Calculated properties

[HSE06 hybrid DFT] α-Al2O3 (space group R-3c), Hg at the Al position (Hg_Al), charge 0, spin 1/2, about C1 symmetry, nucleus: O with 3 Al at 1.83 to 1.98 Å and 1 Hg at 2.05 Å, 4.13 Å from the atom with the most spin: principal ¹⁷O hyperfine value (smallest in size) = -1.89 MHz, principal ¹⁷O hyperfine value (middle in size) = -1.94 MHz, principal ¹⁷O hyperfine value (largest in size) = -113 MHz, core-polarization part of the isotropic ¹⁷O hyperfine coupling = 30.8 MHz
[HSE06 hybrid DFT] quartz-type GeO2, H-Al pair (H_i–Al_Ge), charge +1, spin 1/2, about C1 symmetry, nucleus: O with 1 Al at 1.69 Å and 1 Ge at 1.73 Å, 2.8 Å from the atom with the most spin (remark: HSE06, which gave the structure, may spread the hole too far): principal ¹⁷O hyperfine value (smallest in size) = 5.57 MHz, principal ¹⁷O hyperfine value (middle in size) = 5.77 MHz, principal ¹⁷O hyperfine value (largest in size) = -18.6 MHz, core-polarization part of the isotropic ¹⁷O hyperfine coupling = 6.73 MHz
[HSE06 hybrid DFT] rock salt MgO, Ti-B pair (Ti_Mg–B_Mg), charge +1, spin 1, about C1 symmetry, nucleus: O with 5 Mg at 2.08 to 2.12 Å and 1 Ti at 2.18 Å, 2.18 Å from the atom with the most spin: principal ¹⁷O hyperfine value (smallest in size) = 2.33 MHz, principal ¹⁷O hyperfine value (middle in size) = 2.55 MHz, principal ¹⁷O hyperfine value (largest in size) = -4.85 MHz, core-polarization part of the isotropic ¹⁷O hyperfine coupling = 0.91 MHz
[HSE06 hybrid DFT] monoclinic ZrO2 (space group P21/c), Os on Zr's site, charge -1, spin 1/2, about C1 symmetry, nucleus: O with 3 Zr at 2.14 to 2.29 Å and 1 Os at 2.21 Å, 2.21 Å from the atom with the most spin: principal ¹⁷O hyperfine value (smallest in size) = -0.88 MHz, principal ¹⁷O hyperfine value (middle in size) = -2.11 MHz, principal ¹⁷O hyperfine value (largest in size) = -8.28 MHz, core-polarization part of the isotropic ¹⁷O hyperfine coupling = 0.53 MHz
[HSE06 hybrid DFT] HfZrO4 (space group Pc), W-La pair (W_Hf–La_Hf), polar orthorhombic phase, Hf and Zr in alternate (001) planes, charge -1, spin 1, about C1 symmetry, nucleus: O with 2 Zr at 2.08 to 2.34 Å, 1 W at 2.12 Å, 1 Hf at 2.21 Å and 1 O at 2.39 Å, 2.12 Å from the atom with the most spin: principal ¹⁷O hyperfine value (smallest in size) = 0.27 MHz, principal ¹⁷O hyperfine value (middle in size) = -2.92 MHz, principal ¹⁷O hyperfine value (largest in size) = 5.67 MHz, core-polarization part of the isotropic ¹⁷O hyperfine coupling = 0.87 MHz
[HSE06 hybrid DFT] monoclinic HfO2 (space group P21/c), Zr-Y pair (Zr_Hf–Y_Hf), charge 0, spin 1/2, about C1 symmetry, nucleus: O with 1 Zr at 1.99 Å, 1 Hf at 2.10 Å and 1 Y at 2.16 Å, 2.9 Å from the atom with the most spin: principal ¹⁷O hyperfine value (smallest in size) = -0.39 MHz, principal ¹⁷O hyperfine value (middle in size) = -0.65 MHz, principal ¹⁷O hyperfine value (largest in size) = -13.2 MHz, core-polarization part of the isotropic ¹⁷O hyperfine coupling = 3.42 MHz
[HSE06 hybrid DFT] bixbyite Y2O3, H-Ge pair (H_i–Ge_Y), charge +1, spin 1/2, on the Y site with 6 O at a mean 2.28 Å, about C1 symmetry, nucleus: O with 1 Ge at 1.81 Å and 3 Y at 2.33 to 2.53 Å, 1.81 Å from the atom with the most spin (remark: this charge is never the stable one): principal ¹⁷O hyperfine value (smallest in size) = -19.9 MHz, principal ¹⁷O hyperfine value (middle in size) = -20.1 MHz, principal ¹⁷O hyperfine value (largest in size) = -53.3 MHz, core-polarization part of the isotropic ¹⁷O hyperfine coupling = 8.43 MHz
[HSE06 hybrid DFT] HfSiO4 (space group I41/amd), La on Hf's site next to a vacancy of O, charge -2, spin 1/2, about Cs symmetry, nucleus: O with 1 Si at 1.60 Å, 1 Hf at 2.06 Å and 1 La at 2.62 Å, 4.63 Å from the atom with the most spin: principal ¹⁷O hyperfine value (smallest in size) = -6.60 MHz, principal ¹⁷O hyperfine value (middle in size) = -6.66 MHz, principal ¹⁷O hyperfine value (largest in size) = -9.00 MHz, core-polarization part of the isotropic ¹⁷O hyperfine coupling = 0.40 MHz
[HSE06 hybrid DFT] beta-Ga2O3 (space group C2/m), Al on Ga's site next to Be on Ga's site, charge 0, spin 1/2, on the Ga site with 4 O at a mean 1.84 Å and the Ga site with 6 O at a mean 2.00 Å, about C1 symmetry, nucleus: O with 1 Be at 1.60 Å and 2 Ga at 1.83 to 1.94 Å, 2.7 Å from the atom with the most spin, the higher in isotropic coupling's size of 2 such: principal ¹⁷O hyperfine value (smallest in size) = 0.90 MHz, principal ¹⁷O hyperfine value (middle in size) = 1.03 MHz, principal ¹⁷O hyperfine value (largest in size) = -11.2 MHz, core-polarization part of the isotropic ¹⁷O hyperfine coupling = 3.15 MHz
[HSE06 hybrid DFT] rutile TiO2 (space group P42/mnm), Ga-Ga pair (Ga_Ti–Ga_Ti), charge -1, spin 1/2, about C2 symmetry, nucleus: O with 3 Ti at 1.94 to 2.00 Å, 2.74 Å from the atom with the most spin, mean of 4 alike (remark: this charge is never the stable one): principal ¹⁷O hyperfine value (smallest in size) = 0.28 MHz, principal ¹⁷O hyperfine value (middle in size) = 0.36 MHz, principal ¹⁷O hyperfine value (largest in size) = -9.90 MHz, core-polarization part of the isotropic ¹⁷O hyperfine coupling = 2.69 MHz
[HSE06 hybrid DFT] quartz (SiO2) (space group P3221), Cd at the Si position (Cd_Si), charge +2, spin 2, about C2 symmetry, nucleus: O with 2 Si at 1.59 to 1.63 Å, 2.47 Å from the atom with the most spin, mean of 2 alike (remark: a lower, rearranged state exists; the ground state is unsure): principal ¹⁷O hyperfine value (smallest in size) = 3.27 MHz, principal ¹⁷O hyperfine value (middle in size) = 3.37 MHz, principal ¹⁷O hyperfine value (largest in size) = -10.9 MHz, core-polarization part of the isotropic ¹⁷O hyperfine coupling = 3.92 MHz